DFT results

Calculations on ReW2 (001) (space group Fmmm, #69) (13.2 Å film) with DFT (PBEsol) yield a WF of 5.06 eV. Experiment gives ZnWO4 (P2/c) a formation enthalpy of -1235 kJ/mol, or -2.134 eV/atom (298 K). Calculations on ZnWO4 (zinc tungstate) (space group C2/c, #15) with DFT-LDA yield a ΔHf of -2.27 eV per atom. With DFT (PBEsol), we obtain for Cu3Pt (010) (space group C2/m, #12) (8.1 Å film) an electronic DOS in a window of about ±0.2 eV centered on the Fermi energy of 0.343 states/eV per atom. Measurements on W (bcc, Im-3m) find a mean surface energy of 2.8 J/m². Calculations on the (110) surface of W (space group Im-3m) (6.8 Å film) with DFT-LDA (remark: doubtful: it includes the strain energy of another functional's geometry) yield a surface energy γ of 3.74 J m-2.